{"compound": "intermetallic LaCo2", "space_group": "Fd-3m, no. 227", "system": "FM spin arrangement", "method": "OFR2", "calculated E_gap [eV]": 0.00}
{"compound": "cadmium titanium vanadium oxide (CdTiVO4)", "space_group": "Cm, no. 8", "method": "MACE-MPA-0 (machine-learned potential)", "atomic volume [Å^3/atom]": 11.6}